Calculated properties

At the MACE-MPA-0 (machine-learned potential) level, a vanadium atom occupying a Mo lattice site (site 2 of 2) in TiMo2S6 (Cm) (on 1 of 6 sublattice sites) (remark: doubtful: it includes the strain energy of another functional's geometry) shows a substitution energy of -0.03 eV.

At the PET-MAD-S 1.6 (machine-learned potential) level, Sn substituting for As in In3AlP2As2 (Cmm2) (1 in 8) shows a substitution energy of 1.93 eV.

According to MACE-MPA-0 (machine-learned potential), a Zr atom occupying a La lattice site (Zr(La)) in La2Pd4GaAl3 (C222) (on 1 of 6 sublattice sites) (remark: doubtful) has a substitution energy of 1.19 eV.

At the r2SCAN+D4 level, a Cl atom occupying a Te lattice site (Cl(Te)) (site 1 of 3) in MgCd5Te6 (P-4m2) (on 1 of 12 sublattice sites) shows a substitution energy of 0.51 eV.